Simulation summary

HISS run on Pd3PtTe8 in C2/m finished: DOS near E_F (about ±0.4 eV) = 0.337 states/eV per atom
HSE run on CHf2Mo4N5 in C2, neutral antisite Mo on the Hf sublattice (Mo_Hf), calculated in a cell of 36 atoms finished: DOS near E_F (about ±0.4 eV) = 0.271 states/eV per atom
r²SCAN run on Hf3NbC2Si2 in P3m1 finished: DOS near E_F (about ±0.4 eV) = 0.392 states/eV per atom
r2SCAN+SOC run on ordered ScP0.5As0.5 in P4/mmm, neutral Li interstitial (Li_i), calculated in a cell of 32 atoms finished: DOS near E_F (about ±0.4 eV) = 0.142 states/eV per atom
LDA run on 1T-Se2Ti, Ti-site Fe (Fe_Ti), site fraction 1/9 finished: DOS near E_F (about ±0.4 eV) = 0.442 states/eV per atom, spin polarization around the Fermi energy = -17.82 %, net spin magnetic moment per cell = 1.319 Bohr magnetons, largest single-site spin moment (m_max) = 1.431 Bohr magnetons
r2SCAN+rVV10 run on Ge3Mo2Si5V2 in Amm2, vanadium-site Hf (Hf_V) (next to 3 Ge and 7 Si), site fraction 1/6 finished: DOS near E_F (about ±0.4 eV) = 0.319 states/eV per atom
optPBE-vdW run on merenskyite (PdTe2), Pd-site Ir (Ir_Pd), dopant: Ir, 16.7% finished: DOS near E_F (about ±0.4 eV) = 0.485 states/eV per atom
mBEEF run on Nb2Si6W in C222 finished: DOS near E_F (about ±0.4 eV) = 0.283 states/eV per atom
r2SCAN+SOC run on AuMg4Pd3 in R-3m finished: DOS near E_F (about ±0.4 eV) = 0.339 states/eV per atom
GFN1-xTB (tight binding) run on corundum-type O3Ti2 finished: DOS near E_F (about ±0.4 eV) = 1.629 states/eV per atom
GGA-PBEsol run on B6NbW2 in R-3m finished: DOS near E_F (about ±0.4 eV) = 0.349 states/eV per atom, ΔE_mix vs. P6/mmm NbB2 and P6/mmm WB2 = -19.54 meV per atom
r2SCAN+rVV10 run on TaNb2MoC2 in P3m1, Mn substituting for Ta, 1 in 4 finished: DOS near E_F (about ±0.4 eV) = 0.385 states/eV per atom, spin polarization around the Fermi energy = 8.19 %, net spin magnetic moment per cell = 2.472 Bohr magnetons, largest single-site spin moment (m_max) = 3.044 Bohr magnetons
r²SCAN run on Au5Ag in Amm2, neutral H interstitial, 36-atom cell finished: DOS near E_F (about ±0.4 eV) = 0.271 states/eV per atom
LDA run on Hf2S2TeSe in Imm2 finished: DOS near E_F (about ±0.4 eV) = 0.140 states/eV per atom
mBEEF run on Al3As2GaN2 in P3m1, neutral As-site vacancy (V_As) (next to 4 Al), calculated in a cell of 32 atoms finished: DOS near E_F (about ±0.4 eV) = 0.103 states/eV per atom
vdW-DF-cx run on CFeHfRu2 in P4/mmm finished: DOS near E_F (about ±0.4 eV) = 0.524 states/eV per atom
rVV10 run on PuRu2 in Fd-3m (remark: doubtful) finished: DOS near E_F (about ±0.4 eV) = 2.179 states/eV per atom, spin polarization around the Fermi energy = 60.72 %, largest single-site spin moment (m_max) = 4.622 Bohr magnetons
rSCAN run on epsilon-NTa in P-62m, Ta-site Pd (Pd_Ta) (3-fold site), site fraction 1/18 finished: DOS near E_F (about ±0.4 eV) = 0.203 states/eV per atom
HSE run on AgSbTe2 in P-3m1, neutral Ag-on-Sb antisite (site 1 of 2), 36-atom cell finished: DOS near E_F (about ±0.4 eV) = 0.349 states/eV per atom
HISS run on In4Pd2Rh in I4/mmm, neutral In-site vacancy (V_In), calculated in a cell of 28 atoms finished: DOS near E_F (about ±0.4 eV) = 0.352 states/eV per atom
HSE run on In8PdY2 in P4/mmm finished: DOS near E_F (about ±0.4 eV) = 0.311 states/eV per atom
r2SCAN+SOC run on Sr2Ca4La in P3m1 finished: DOS near E_F (about ±0.4 eV) = 1.323 states/eV per atom
r2SCAN+D3(BJ) run on Ti8C4NO3 in R-3m, neutral O vacancy, 32-atom cell finished: DOS near E_F (about ±0.4 eV) = 0.366 states/eV per atom
GGA-PBEsol run on BiIn2Pt9 in P4/mmm, Bi-site As (As_Bi), site fraction 1/4 finished: DOS near E_F (about ±0.4 eV) = 0.504 states/eV per atom
HSE12 run on C7Hf5Ti2 in C2/m, neutral C-site vacancy (V_C) (site 4 of 4), calculated in a cell of 42 atoms finished: DOS near E_F (about ±0.4 eV) = 0.103 states/eV per atom
r2SCAN+SOC run on S8SnTaW2 in P3m1, neutral W-site vacancy (V_W) (site 1 of 2), calculated in a cell of 36 atoms finished: DOS near E_F (about ±0.4 eV) = 0.220 states/eV per atom
GGA-PBEsol run on Al2RhRu3Ti2 in Pmm2, Ru-site Ni (Ni_Ru) (next to 2 Al, 2 Rh, 4 Ru and 6 Ti), site fraction 1/12 finished: DOS near E_F (about ±0.4 eV) = 0.323 states/eV per atom
HSE run on Cr2Si3Ti3 in P63/mcm, neutral Si-site vacancy (V_Si), calculated in a cell of 32 atoms (remark: doubtful: the average over energy may be far from the value at the Fermi level itself, and can even change the other way) finished: DOS near E_F (about ±0.4 eV) = 0.459 states/eV per atom
r²SCAN run on In2PdZr in P4/mmm finished: DOS near E_F (about ±0.4 eV) = 0.423 states/eV per atom
r2SCAN+D3(BJ) run on SSe5Sn2Ta in P3m1, neutral Se-site vacancy (V_Se) (site 4 of 5), calculated in a cell of 36 atoms finished: DOS near E_F (about ±0.4 eV) = 0.254 states/eV per atom
PBEsol+SOC run on AlCu4Zr in F-43m, Al-site Cd (Cd_Al), dopant: Cd, 25% finished: DOS near E_F (about ±0.4 eV) = 0.482 states/eV per atom
r²SCAN run on Ca3Pt2Ge3 in P21/m finished: DOS near E_F (about ±0.4 eV) = 0.465 states/eV per atom